[mBEEF] Ti3TaC2N2 (R-3m), neutral Ta vacancy, 32-atom cell: density of states N(E) averaged over approximately EF ± 0.4 eV = 0.305 states/eV per atom